[PBEsol (partly with r²SCAN force constants) + T-matrix and Boltzmann transport] beta-Ga2O3 (space group C2/m), Sb on Ga's site, octahedral Ga site, charge +2, no free-carrier scattering, averaged over directions (remark: the same calculation in r2SCAN missed its lab check on dopants that give free carriers; the defect's scattering is probably a little low): n_defect for a 10% reduction in κ_L at room temperature = 1.2e+20 cm^-3